When the gas-phase oxidative addition CuCp + H2 → CuH2Cp is calculated with PW6B95-D3(BJ) on a saddle from the learned potential OrbMol-v2 (remark: not checked against measurements; DFT didn't confirm this saddle), the transition-state electronic energy relative to the separated reactants (triplet path) is 269.5 kJ/mol.
We ran r2SCAN+rVV10 on perovskite (CaTiO3)_8 containing 3 Ca-site Y and 3 Ti-site Al (SQS, no configurational averaging, zero stress, space group: P1) (remark: not checked against measurements) and found that its O contribution to the valence band maximum is 0.92 and its Ti character of the CBM is 0.95.
We ran B2GP-PLYP-D3(BJ)//ωB97X-D3(BJ) on the gas-phase dissociative electron attachment e⁻ + SiCpCl → SiCl⁻ + Cp (remark: not checked against measurements) and found that its thermodynamic energy threshold E_thr at 0 K is 2.06 eV.
When beryllium on a zinc site at a coherent twin boundary (CTB) on (111) in cubic zinc(II) selenide (F-43m, no. 216) (rotational twin, defect charge q = 0) is calculated with DFT (r2SCAN) (remark: not checked against measurements), the ΔE_seg (site adjacent to the fault plane, nearest position, negative = segregation favored) is 0.017 eV, the segregation energy at the lowest-energy site near the fault (negative = bound) is -0.001 eV and the change in fault energy per 1% of sites, estimated for a dilute random solid solution is 0.1 mJ/m².
When RuO3(OH)(a) → RuO4(a) + H(a) on the Al-terminated (100) face of RuAl is calculated with harmonic transition-state theory on optB88-vdW//rev-vdW-DF2 (remark: the same calculation in rev-vdW-DF2 missed its lab check on barriers; the surface itself rearranges), the log10 of the reverse rate coefficient in s⁻¹ per surface site at 300 °C, for unit coverages of the reacting species is 2.1.
We ran DFT (r2SCAN) on a Ga atom (bonded to 4 O; 3.41 Å from the defect) at an O vacancy (charge +2; the missing O was bonded to 1 In, 1 Ga and 1 Zn; nearest metals Zn at 2.0 Å, Ga at 2.3 Å, In at 2.5 Å, Ga at 3.1 Å and Ga at 3.3 Å) in a-InGaZnO4 (remark: not checked against measurements; a learned potential made the glass; without the cell's charged background, about 0.2 eV higher per unit of positive charge; with the core hole its sign may differ) and found that its initial-state contribution to the Ga 1s binding energy shift from the average over Ga atoms in the defect-free film is 0.53 eV and its change in the atom's initial-state Ga 1s binding energy on introducing the defect is 0.61 eV.
We ran PBEsol ΔSCF on r2SCAN geometries on C_Al–O_i in corundum (aluminum oxide) (charge +1, atom: Al with 5 O at 1.81 to 1.94 Å, 3.8 Å from the defect) (remark: such values missed their lab check, which had only other elements) and found that its Al 2p binding energy shift with respect to the pristine bulk is 0.78 eV.
When an undercoordinated C site (three Si neighbors, one dangling bond) to which H has been added near the boundary between SiO2 and the polar planes of 4H-SiC (0.9 Å into the 4H-SiC from its (000-1) carbon-face interface with SiO2 (interface 2)) is calculated with HISS (remark: one site in one model; a lower structure may be missing; the same calculation in HSE06 missed its lab check), the ΔE_pass (molecular H2 reference, E_F at 4H-SiC midgap, negative if exothermic) is -2.11 eV.
When the reaction NbH3Cp2(g) + 2 Si2H6(g) → NbSi2(s) + 2 cyclo[CH(SiH3)CHCHCHCH](g) + 9/2 H2(g) is calculated with ωB97M(2) with measured sublimation enthalpies and rev-vdW-DF2's formation energy of the solid (remark: the same calculation in ωB97M-V missed its lab check), the reaction enthalpy at 298 K is -1.25 eV.
We ran LC-ωPBE-D3(BJ)/SMD//B3LYP-D4 on the aqueous cleavage of the Si-H bond of Si(GeH3)2(OH)-H (a cluster model of SiGe) by HF (3 further explicit waters, etchant at 1 mol/L, associative path) (remark: this method missed its lab check) and found that its ΔG_RC relative to isolated reactants (T = 25 °C) is 14.0 kJ/mol, its Gibbs activation energy ΔG‡ of TS1 measured from the separate reactants (2 H transfers with formation of the Si-F bond, 25 °C) is 55.9 kJ/mol, its ΔG(separated reactants → intermediate adduct) at 25 °C is 60.2 kJ/mol, its ΔG(separated reactants → TS2) for Si–H bond cleavage with transfer of H at 25 °C is 72.2 kJ/mol and its ΔG of the product complex vs. separated reactants (25 °C) is -65.6 kJ/mol.
We ran transition-state theory on optB88-vdW//r2SCAN+rVV10 on the reaction O-H* + MoCl5 → O-MoCl4* + HCl at a full inhibitor layer of tris(dimethylamino)(methyl)silane (bound by SiMe(NMe2)3 + H* → SiC5H15N2* + C2H7N; 1.4 per nm²), less one molecule per cell, on non-crystalline SiO2 with 4.1 surface OH groups per square nanometer (1.45 nm² surface unit cell, gas-phase pressure of 10 Pa) (remark: not checked against measurements; one patch of a glass that a learned potential made; the slab has a lower form; with estimated vibrations) and found that its Arrhenius activation energy of the reaction from the adsorbed state at 400 °C is 0.74 eV, its base-10 logarithm of the unimolecular rate constant from the adsorbed state in s⁻¹ at 400 °C is 7.7, its log10 of the reverse rate constant in s⁻¹ at 400 °C is 9.1, its k_B T² d ln k_des/dT for the gaseous product at 400 °C is 0.29 eV, its log10 of the desorption rate constant of the gaseous product in s⁻¹ at 400 °C is 12.1 and its log10 of the reactive sticking coefficient at 400 °C is -0.3.
When MoCl5 adsorbed on a full inhibitor layer of pinacolborane (bound by HBpin → BC6H12O2* + ½ H2; 2.6 per nm²) on bare Mo(110) slab (1.54 nm² surface unit cell) is calculated with transition-state theory on rev-vdW-DF2//r2SCAN+rVV10 (remark: not checked against measurements; each molecule is taken to wait as the bound ion; the adsorbed precursor is ionized, so this holds only at about one per cell; with estimated vibrations), the Arrhenius activation energy of molecular desorption at 400 °C is 1.65 eV, the log10 of the rate constant for non-dissociative desorption in s⁻¹ at 250 °C is 0.9, the log10 of the rate constant for non-dissociative desorption in s⁻¹ at 400 °C is 4.5 and the log10 of the rate constant for non-dissociative desorption in s⁻¹ at 550 °C is 6.7.
When non-polar orthorhombic (Pbcn) HfO2 with Y on 12.5% of the cation sites and Nb on 12.5% of the cation sites (stress-free, one quasi-random Hf24Y4Nb4O64 cell) is calculated with HSE06 on r2SCAN+rVV10 geometries (remark: not checked against measurements), the shift of the highest occupied level from its position in the polar Pca2_1 phase, using anion alignment is -0.34 eV and the conduction band minimum relative to that of the polar Pca21 phase (aligned at the anions) is 0.29 eV.
When a bilayer of α-In2Se3-type Ga2S3 (fourfold side down) on α-In2Se3-type Ga2S3 (fourfold side up) in AcBbA CbBaC stacking (stacking sequence read from the bottom up, capital letters denote anions) is calculated with DFT (LDA) (remark: not checked against measurements), the valence band edge referenced to the upper vacuum level is -6.923 eV and the E_CBM − E_vac (top side) is -5.377 eV.
We ran optB88-vdW//rev-vdW-DF2 on SiH2(a) → SiH(a) + H(a) on the Si-terminated (110) face of Mo5Si3 (remark: not checked against measurements) and found that its ΔE_rxn (species adsorbed separately) is -0.24 eV.
We ran DFT (PBEsol) on YRuB2 (Pnma) (r2SCAN structure, axes b < a < c) and found that its v_F (Fermi-surface average) is 1.96 ×10⁵ m/s.